| formula | system | method | result |
|---|---|---|---|
| third intermediate in the aqueous cleavage of the Si-N bond of Si(CH3)(NH2)2-NHSiH3 (a cluster model of SiCN) by HF | 3 further explicit waters, etchant at 1 mol/L, associative path; at this point: adduct | ωB97M-V/SMD//B3LYP-D4 | Si-N Wiberg bond order (bond to the leaving group) 0.77; intrinsic atomic orbital charge on the central Si 1.68 e; intrinsic atomic orbital charge on the leaving N -1.18 e; Si-O Wiberg bond order (new bond) 0.76 |
| the second transition state in the aqueous cleavage of the Si-N bond of Si(NH2)F2-NH2 (a cluster model of silicon nitride) by water (helped by H3PO4) | 3 further explicit waters, etchant at 1 mol/L, associative path; at this point: H transfer | ωB97M-V/SMD//B3LYP-D4 | Si-N Wiberg bond order (bond to the leaving group) 0.44; intrinsic atomic orbital charge on the central Si 1.95 e; intrinsic atomic orbital charge on the leaving N -0.78 e |
| first transition state of the Si-N bond-breaking wet-etch reaction of Si(OH)3-N(SiH3)2 (SiN_x cluster model) with aqueous OH⁻ | 3 further explicit waters, etchant at 1 mol/L, associative path; at this point: Si-O forms and H transfer | ωB97M-V/SMD//B3LYP-D4 | Si-N Wiberg bond order (bond to the leaving group) 0.70; intrinsic atomic orbital charge on the central Si 1.85 e; intrinsic atomic orbital charge on the leaving N -1.34 e; Si-O Wiberg bond order (forming bond) 0.18 |
| third transition state in the aqueous cleavage of the Si-N bond of Si(NHSiH3)2F-NHSiH3 (a cluster model of silicon nitride) by water (helped by ethylenediamine) | 3 further explicit waters, etchant at 1 mol/L, associative path; at this point: H transfer | ωB97M-V/SMD//B3LYP-D4 | Si-N Wiberg bond order (bond to the leaving group) 0.56; intrinsic atomic orbital charge on the central Si 1.76 e; intrinsic atomic orbital charge on the leaving N -1.02 e |